Fm-3m SrCl2(111) on P63/mmc WSe2(0001)
functional: r²SCAN+rVV10 with HSE06 band edges
band offset VBM(SrCl$_2$) − VBM(WSe$_2$): -2.86 eV
band offset CBM(SrCl$_2$) − CBM(WSe$_2$): 2.37 eV

tetragonal ZrO$_2$(001)/tetragonal BiOF(001) heterointerface
functional: r²SCAN+rVV10 with HSE06 band edges
band offset VBM(ZrO$_2$) − VBM(BiOF): -0.135 eV
band offset CBM(ZrO$_2$) − CBM(BiOF): 1.35 eV

aluminum oxyfluoride (AlOF) [#62]
functional: r2SCAN
net magnetization: 0.00 μ_B/atom

cubic Al(111) deposited on trigonal GaAsO$_4$(01$\bar{1}$2)
functional: r²SCAN+rVV10
remark: this method failed a lab check: work of separation
work per unit area to separate the interface into two free surfaces: 1.31 J/m^2